Computed values

Compound & Symmetry & Case & Functional & Remark & Wavenumber of the lowest-lying optical phonon at the Brillouin zone centre (negative if imaginary) [cm^-1] \\
\hline
ordered MoS$_{0.5}$Se$_{1.5}$ & P3m1, #156 & +1.5% (0001) biaxial strain, out-of-plane dimension fixed & PBE+D3(BJ) & - & 28.76 \\
CdSiSb$_{2}$ & P4/mmm, #123 & - & SevenNet-0 (machine-learned potential) & - & -45.97 \\
Bi2O2Se & I4/mmm & +3.6% biaxial strain in the (110) plane & PBE & - & -59.09 \\
ordered Ga$_{0.8}$Al$_{0.2}$P & I$\bar{4}$, #82 & - & PET-MAD-S 1.6+D3(BJ) (machine-learned potential) & - & 114.0 \\
hexagonal-diamond Ge & - & - & PET-OMAD-S (machine-learned potential) & - & 59.30 \\
LaFeSi & P4/nmm & -4.5% uniaxial strain along [001] & SevenNet-0 (machine-learned potential) & - & 71.44 \\
GeS & - & two-dimensional structure & BLYP & - & 84.96 \\
ordered ZnGe$_{0.5}$Sn$_{0.5}$O$_{3}$ & R3, #146 & - & MACE-MPA-0+D3(BJ) (machine-learned potential) & - & 116.4 \\
wurtzite MgTe & - & - & MACE-MPA-0 (machine-learned potential) & - & 36.45 \\
hcp Tl & - & +1% (0001) biaxial strain, out-of-plane dimension fixed & PBEsol & doubtful: the k-mesh, or the interpolation on it, may be too coarse & 31.50 \\
NaZn2 & Fd-3m & at 2.5 GPa & PBEsol & - & 98.53 \\
Y2NAs & P3m1 & - & PET-OMat-S (machine-learned potential) & - & 66.14 \\
AuCuSbBi & P3m1, #156 & - & PBEsol & - & 70.30 \\
CuAu-ordered Ga2PAs & P-4m2 & - & GFN1-xTB (tight binding) & - & 75.33 \\
CsCl-type RuSc & - & ε = -3.6% along [001], all other strain components zero & MACE-MPA-0 (machine-learned potential) & - & 164.3 \\
C15 MgZn2 & Fd-3m & - & PBE & - & 70.11 \\
hexagonal close-packed Re & - & (0001) in-plane biaxial strain of -0.75% & PBEsol & - & 85.56 \\
Nb$_{2}$Na$_{2}$O$_{3}$S$_{3}$ & R3, #146 & - & SevenNet-l3i5 (machine-learned potential) & - & -44.29 \\
tetragonal ZrO$_{2}$ & - & 7.5 GPa & PBE & - & 138.0 \\
Pb3HfTi2O9 & Pmm2 & - & SevenNet-l3i5 (machine-learned potential) & - & 39.27 \\
Cd$_{2}$Sc$_{2}$CP$_{2}$ & P$\bar{6}$m2, #187 & - & PET-OMAD-S (machine-learned potential) & - & 70.02 \\
rhombohedral graphite (C) & - & (0001) in-plane biaxial strain of -1% & GFN1-xTB (tight binding) & - & 751.0 \\
TaCr & Cmmm, #65 & - & PBE & - & 204.5 \\
NbBiNaKO$_{6}$ & Pmmm, #47 & - & PBE & - & -250.5 \\
InBN2 & P3m1 & - & PBEsol & - & 175.1 \\
RuCo2PtSi8 & R3m & - & PET-OMat-S (machine-learned potential) & - & 54.43 \\
MoNi$_{6}$Si$_{6}$ & P6/mmm, #191 & - & MACE-MPA-0 (machine-learned potential) & - & -53.82 \\
InGa3N3As & Cm & - & LDA & - & 74.50 \\
Nb2O5 & Pmmn & - & r²SCAN & - & 39.34 \\
ordered Zr$_{0.75}$Ti$_{0.25}$N & P4/mmm, #123 & (001) in-plane biaxial strain of -0.75% & PET-MAD-S 1.6 (machine-learned potential) & - & 121.5 \\
ordered In$_{0.5}$Sc$_{0.5}$N & R3m, #160 & - & PET-OMat-S (machine-learned potential) & - & 105.9 \\
ordered Sn$_{0.25}$Ge$_{0.5}$Si$_{0.25}$O$_{2}$ & P3m1, #156 & - & rigid-ion Morse (force field) & - & -54.73 \\